Compound, Case, Theory, Remark, "Adsorption energy for molecular (undissociated) adsorption, negative if favourable [eV]"
"amorphous MoO3 slab with a surface OH density of 4.1 per nm², modeling the native oxide on molybdenum", "H2O adsorbed on a full inhibitor layer of butanethiol (bound by BuSH + OH* → C4H9S* + H2O; 4.1 per nm²), 1.46 nm² cell", r2SCAN+rVV10, this method missed its lab check on layers' densities and losses; one patch of a glass that a learned potential made, -0.67
(101)-oriented α-cristobalite SiO2 with surface Si–H species at an areal density of 4.9 nm⁻², "bis(cyclopentadienyl)ruthenium adsorbed, 1.63 nm² cell", ωB97M-V//r2SCAN+rVV10, not checked against measurements, -0.56
"TiN(111), with a full layer of O in the places of the next N, and H on one O in three", "tricarbonyl(2,3-dimethylbutadiene)ruthenium adsorbed, 0.93 nm² cell", rev-vdW-DF2//r2SCAN+rVV10, not checked against measurements, -0.72
OH-terminated monoclinic HfO2(-111) (2.3 terminal and 2.3 bridging OH nm⁻²), "tricarbonyl(trimethylenemethane)ruthenium adsorbed, 1.31 nm² cell", r2SCAN+rVV10, not checked against measurements, -0.96